Simulation summary

Compound & Case & Functional & Remark & Result \\
\hline
Si(111) with one H bonded to every outermost Si atom & etch step (*Si)SiBr3 + Br(g) → *Si• + SiBr4(g) (Br• breaking the last Si-Si back bond), 1.15 nm² cell & HSE06-D3(BJ)//r²SCAN+rVV10 with a ωB97M-V cluster correction & not checked against measurements; without the halogen atom's spin-orbit coupling & initial-state adsorption energy E$_{ads}$ (negative values indicate binding) -0.19 eV; ΔE$_{rxn}$ (separated reactants → separated products) -0.55 eV \\
α-cristobalite SiO2(101) with 4.9 Si-CH3 per nm² & etch step (*O)3Si(CH3) + H2O(g) → (*O)2Si(CH3)(OH) + *OH (H2O breaking the Si-O back bond), 1.63 nm² cell & HSE06-D3(BJ)//r²SCAN+rVV10 & not checked against measurements & binding energy of the reactant to the surface (negative if bound) -0.32 eV; E$_{rxn}$ (product minus isolated reactants) 1.08 eV; product energy relative to the separated reactants at the best site found 0.03 eV \\